Simulation summary

With HSE06 + SOC, we obtain for the GaAs/In0.3125Al0.25Ga0.4375As0.1875P0.8125 interface, (001) orientation, at the in-plane lattice constant of GaAs an electron barrier from the first layer into the second of 0.278 eV, a hole barrier from the first layer into the second of 0.476 eV, a computed first layer's gap of 1.30 eV and a computed second layer's gap of 2.06 eV.

With r2SCAN+rVV10 with HSE06 band edges, we obtain for a hexagonal MnBi (10-11)/tetragonal Ba2ZnN2 (101) Schottky contact (remark: this method failed a lab check: a barrier's change between two metals on one substrate) an electron barrier of -0.00638 eV and a hole barrier of 1.19 eV.

Calculations on P-3m1 SnSe2(0001) on I41/amd TiO2(101) with r2SCAN+rVV10 with HSE06 band edges yield a valence offset (film less substrate) of 1.93 eV and a conduction offset (film less substrate) of -0.396 eV.

With r2SCAN+rVV10, we obtain for Pnnm In4Se3(010) on Fm-3m PbF2(110) a work of separation of 0.210 J/m², a shortest distance across of 2.43 Å and an interface dipole of 1.26 eV.

With r2SCAN+rVV10, we obtain for Fm-3m Pt(110) on Pmmn Cu3Al(001), fit 4 a work of separation of 4.44 J/m², a shortest distance across of 2.38 Å and a contact potential of 0.919 eV.

Calculations on the cubic ZnTe (110)/tetragonal ZnP2 (001) interface with r2SCAN+rVV10 with HSE06 band edges yield a valence offset (film less substrate) of 0.151 eV and a conduction offset (film less substrate) of 0.0603 eV.

Calculations on the tetragonal Ca4Bi2O (001)/orthorhombic Ca2Ge (100) interface with r2SCAN+rVV10 with HSE06 band edges yield a valence offset (film less substrate) of 0.532 eV and a conduction offset (film less substrate) of 0.760 eV.

Calculations on the tetragonal MnPt (110)/rhombohedral RbHoSe2 (10-14) interface, lattice match 2 with r2SCAN+rVV10 (remark: this method failed a lab check: work of separation) yield a work of separation of 1.15 J/m².

Calculations on a tetragonal RuO2 (110)/tetragonal MgF2 (110) Schottky contact with r2SCAN+rVV10 with HSE06 band edges (remark: this method failed a lab check: a barrier's change between two metals on one substrate) yield an electron barrier of 4.76 eV and a hole barrier of 4.87 eV.

Calculations on SiO2/HfO2 (amorphous, oxide dipole layer with Tb/Te = 75/25) with r2SCAN (remark: a learned potential made the glass) yield a threshold shift of -0.361 V, an added thickness of 2.83 Å and an energy per cation from its crystalline oxide of -0.205 eV.

With HSE06 + SOC, we obtain for the Si1−xGex (x = 0.71875)/Si1−xSnx (x = 0.09375) interface, (001) orientation, at the in-plane lattice constant of Si an electron barrier from the first layer into the second of -0.295 eV, a hole barrier from the first layer into the second of 0.358 eV, a computed first layer's gap of 0.630 eV and a computed second layer's gap of 0.693 eV.

Calculations on Fm-3m KBr(100) on Fm-3m PbTe(100) with r2SCAN+rVV10 with HSE06 band edges yield a valence offset (film less substrate) of -2.61 eV and a conduction offset (film less substrate) of 2.52 eV.

Calculations on a cubic Pd (100)/tetragonal LaCuOS (102) Schottky contact with r2SCAN+rVV10 with HSE06 band edges (remark: this method failed a lab check: a barrier's change between two metals on one substrate) yield an electron barrier of 2.14 eV and a hole barrier of 0.712 eV.

With r2SCAN+rVV10 with HSE06 band edges, we obtain for Pm-3m AuZn(111) on Pnnm InS(010) (remark: this method failed a lab check: a barrier's change between two metals on one substrate) an electron barrier of 1.27 eV and a hole barrier of 0.623 eV.

With r2SCAN+rVV10 with HSE06 band edges, we obtain for a tetragonal ZrSiS (001)/orthorhombic GeS (001) Schottky contact (remark: this method failed a lab check: a barrier's change between two metals on one substrate) an electron barrier of 0.741 eV and a hole barrier of 0.947 eV.

With r2SCAN+rVV10 with HSE06 band edges, we obtain for ZrNI on MoSe2 an electron barrier from the lower sheet into the upper of -0.402 eV.